Calculated properties

S substituting for C in Hf2Ti2CN3 (space group P4/mmm) (1 in 4) was studied in r²SCAN, where its ΔE_sub equals 0.47 eV.

W replacing Nb (WNb) in tetragonal Rb2NbSeCl5 (space group I4mm) (1 of 4 replaced) was studied in r²SCAN, where its ΔE_sub equals 2.43 eV.

Within SevenNet-0 (machine-learned potential), In substituting for Hg in CsCl-type CaHg (space group Pm-3m) (1 in 16) is found to have a ΔE_sub of 0.15 eV.

Within r²SCAN, Cr substituting for Mo (next to 9 Mo, 2 Ta and 3 Ti) in Ti3TaMo8 (space group Immm) (1 in 24) is found to have a ΔE_sub of 0.72 eV.